Computed values

r2SCAN+rVV10 predicts that LaRh2 (111) (Fd-3m)/InSb (111)A (F-43m) (remark: this method failed a lab check: work of separation) has a work of separation of 2.59 J/m².
r2SCAN+rVV10 predicts that Pt (111) (Fm-3m)/YH2 (111) (Fm-3m) has a work of separation of 3.68 J/m², a shortest distance across of 2.66 Å and a contact potential of 2.96 eV.
r2SCAN+rVV10 with HSE06 band edges gives a Cd (10-10) (P63/mmc)/ZnSe (110) (F-43m) stack (remark: this method failed a lab check: a barrier's change between two metals on one substrate) an electron barrier of 0.831 eV and a hole barrier of 1.51 eV.
r2SCAN+rVV10 gives R-3m NaYS2(0001) on Fd-3m La2Zr2O7(110) a work of separation of 0.663 J/m², a shortest distance across of 2.25 Å and an interface dipole of -1.04 eV.
r2SCAN+rVV10 gives Ag (100) (Fm-3m)/Ba5Sb4 (100) (Cmce) (remark: this method failed a lab check: work of separation) a work of separation of 1.42 J/m².
r2SCAN+rVV10 with HSE06 band edges predicts that an Ag (111)/WO3 (010) stack has an electron barrier of 0.128 eV.
r2SCAN meta-GGA gives AuLa/ZrO2 (remark: a learned potential made the glass) a work function of the parted electrode of 2.76 eV and a unrelaxed work of separation of 3.16 J/m².
r2SCAN+rVV10 gives Ba4As2O (101) (I4/mmm)/CaMg2Sb2 (0001) (P-3m1) a work of separation of 0.982 J/m², a shortest distance across of 1.90 Å and an interface dipole of -1.38 eV.
r2SCAN+rVV10 with HSE06 band edges predicts that an Au (111) (Fm-3m)/MgSc2S4 (110) (Fd-3m) stack (remark: this method failed a lab check: a barrier's change between two metals on one substrate) has an electron barrier of 0.699 eV and a hole barrier of 1.91 eV.
r2SCAN+rVV10 predicts that Cu2CdSnS4 (001) (I-42m)/AlP (110) (F-43m), lattice match 2 has a work of separation of 0.635 J/m², a shortest distance across of 2.12 Å and an interface dipole of -0.00806 eV.
r2SCAN+rVV10 with HSE06 band edges gives P-4m2 AlInAs2(100) [zincblende (110)] on Cmce Ba2PdF6(100) a valence offset (film less substrate) of 3.14 eV and a conduction offset (film less substrate) of 0.513 eV.
r2SCAN+rVV10 with HSE06 band edges predicts that SnSb2Te4/TiNBr bilayer (remark: unreliable, as it has next to no gap; this method failed a lab check: barrier for holes) has a hole barrier from the lower sheet into the upper of -1.26 eV.